Calculated properties

Task: estimate the HSE06 (relaxed in HSE06) result for an O vacancy holding one H in amorphous In-Zn oxide (In:Zn = 5:1) (9 sampled sites that can trap electrons, Fermi level at the conduction band minimum) (remark: a learned potential made the glass; not checked against measurements).
Answer: fraction of sites with stable charge state +1 100 %

Task: estimate the HISS result for H interstitial in amorphous InGaZnO4 (64 sampled electron trap sites, E_F at the CBM) (remark: a learned potential made the glass).
Answer: fraction of sites with stable charge state +1 95 % and fraction of sites with stable charge state -1 5 %

Task: estimate the HSE06 (relaxed in HSE06) result for interstitial H in a non-crystalline In-Ga-Zn mixed oxide (In:Ga:Zn = 1:3:6 by moles of metal) (31 sampled electron trap sites, E_F at the CBM) (remark: a learned potential made the glass).
Answer: fraction of sites with stable charge state +1 97 % and fraction of sites with stable charge state -1 3 %

Q: What does DFT-r2SCAN give for interstitial H in amorphous In-Zn oxide (In:Zn = 1:1) (28 sampled sites that can trap electrons, Fermi level at the conduction band minimum) (remark: a learned potential made the glass)?
A: The fraction of sites with stable charge state +1 is 100 %.

Q: What does DFT-HSE06 give for a single H substituting for one O in amorphous Ga–Zn oxide of composition Ga:Zn = 1:5 (21 sampled electron trap sites, E_F at the CBM) (remark: a learned potential made the glass; not checked against measurements)?
A: The fraction of sites with stable charge state +1 is 100 %.

Task: estimate the DFT-r2SCAN result for interstitial H in amorphous Ga-Zn-O with an Ga/Zn atomic ratio of 1/1 (32 sampled electron trap sites, E_F at the CBM) (remark: a learned potential made the glass).
Answer: fraction of sites with stable charge state +1 100 %

Q: What does HSE06 (relaxed in HSE06) give for an O vacancy holding one H in amorphous In2O3 (7 sampled sites that can trap electrons, Fermi level at the conduction band minimum) (remark: a learned potential made the glass; not checked against measurements)?
A: The fraction of sites with stable charge state +1 is 100 %.

Task: estimate the DFT-r2SCAN result for interstitial H in amorphous In-Zn oxide (In:Zn = 1:2) (28 sampled sites that can trap electrons, Fermi level at the conduction band minimum) (remark: a learned potential made the glass).
Answer: fraction of sites with stable charge state +1 100 %

Task: estimate the HSE06 (relaxed in HSE06) result for an O vacancy holding one H in amorphous Ga-Zn oxide (Ga:Zn = 2:1) (24 sampled sites that can trap electrons, Fermi level at the conduction band minimum) (remark: a learned potential made the glass; not checked against measurements).
Answer: fraction of sites with stable charge state +1 75 % and fraction of sites with stable charge state -1 25 %